We ran r²SCAN+rVV10 on TlAgSe (P4/nmm) and found that its directional harmonic mean hole mass ⟨1/m$_h$*⟩⁻¹ is 0.557 m_e, its C$_{11}$ is 53.21 GPa, its C$_{12}$ is 24.50 GPa, its C$_{13}$ is 35.33 GPa and its C$_{33}$ is 43.39 GPa.
We ran mBEEF on RhAgNiAl$_5$ (P3m1, No. 156) (at 2 GPa) and found that its volume is 14.7 Å³/atom.
We ran v2-sregTM on TaVW$_2$C$_3$ (R3m, No. 160) and found that its density of states N(E) averaged over approximately E$_F$ ± 0.2 eV is 0.462 states/eV per atom.
When AlGaSnBi2 (I-4m2) is calculated with PBEsol, the crystal density is 8.265 g/cm³ and the average nearest-neighbor distance ⟨d$_{NN}$⟩ is 2.995 Å.
We ran r2SCAN on In$_4$GaP$_4$As (R3m, No. 160) (keeping the In$_4$GaP$_4$Sb lattice) and found that its average nearest-neighbor distance ⟨d$_{NN}$⟩ is 2.545 Å and its ⟨d⟩ from the As site to its 4 NNs is 2.637 Å.
When Pd$_4$Cu$_3$Sn$_2$ (C2/m, No. 12) is calculated with r²SCAN+D3(BJ)-ATM, the density of states N(E) averaged over approximately E$_F$ ± 0.2 eV is 0.266 states/eV per atom.
When SnVPt$_2$Se$_8$ (P2/m, No. 10) is calculated with PBEsol (remark: doubtful: it includes the strain energy of another functional's geometry), the ΔH$_f$ is -0.39 eV atom⁻¹.
We ran HSE06 on NbPd$_2$ (Immm, No. 71) and found that its density of states N(E) averaged over approximately E$_F$ ± 0.2 eV is 0.482 states/eV per atom and its ⟨v$_F$⟩ is 6.768 10⁵ m/s.